First-principles data

Compound & System & Theory & Remark & Result \\
\hline
non-crystalline In–Ga–Zn oxide with [In]:[Ga]:[Zn] = 2:3:1 & O atom (bonded to 2 In and 1 Ga; 2.67 Å from the defect) at an O vacancy holding one H (charge +1; as H on metal; the missing O was bonded to 2 Ga and 1 Zn; nearest metals Ga at 1.7 Å, Ga at 1.7 Å, Zn at 2.6 Å, Ga at 3.5 Å and Zn at 3.5 Å) & HSE06 on r²SCAN geometries & such values missed their lab check; a learned potential made the glass; includes a lasting rearrangement of the glass & quadrupole coupling C_Q of ¹⁷O 2.68 MHz \\
the aqueous conversion of [Al(C9H6NO)(H2O)4]²⁺ (octahedral, singlet, ligand bound by 1 phenolic O and 1 ring N) to [Al(C9H7NO)(OH)(H2O)4]²⁺ (octahedral, singlet, ligand bound by 1 phenolic O, protonated at ring N) & balanced by liquid water; ligand, in any protonation state: 8-hydroxyquinolinate & LC-ωPBE-D3(BJ)/SMD//B3LYP-D4 with no outer waters & not checked against measurements & standard Gibbs energy change at 25 °C 13.4 kJ/mol \\